Calculated properties

| Formula | Symmetry | System | Functional | Remark | Result |
|---|---|---|---|---|---|
| Li7Mg5Ni4Ag2 | Cm | - | r2SCAN | - | DOS within ~0.4 eV of E_F 0.397 states/eV per atom; enthalpy of mixing ΔH_mix from the P-3m1 end members Mg6Ni2Ag and Li6Ni2Ag -16.93 meV atom⁻¹ |
| IrAl2 | Cmcm | (001) surface, 12.4 Å film | r2SCAN | - | DOS within ~0.2 eV of E_F 0.285 states/eV per atom |
| Zr2IrP | P2_1/m | - | PET-OMAD-S (machine-learned potential) | without LO-TO splitting | highest phonon wavenumber at q = 0 (without LO–TO splitting) 311 1/cm |
| Ba8Sr2Ca | P-1 | neutral missing barium atom (next to 7 Ba and 1 Sr), 33-atom supercell, referenced to the pure elements | r²SCAN+SOC | doubtful: it includes the strain energy of another functional's geometry | formation energy 0.89 eV |
| Mn3Sn | - | (10-10)-oriented film, thickness ≈ 9 Å, Ge substituted for the outermost Sn | PBEsol | doubtful | work function 4.61 eV |
| CrRu2Sn | R-3m | Ga substituting for Sn, 1 in 8 | PBEsol | - | energy of substitution -0.38 eV |
| MgSc2Br6 | C2/m | freestanding sheet, 3-layer | optB88-vdW | - | work function 4.08 eV |
| AgCu4Al2 | - | (100) film, about 8 Å thick (on the ordered crystal's own axes), with Rh for the outermost Ag | PBEsol | - | DOS within ~0.2 eV of E_F 0.371 states/eV per atom |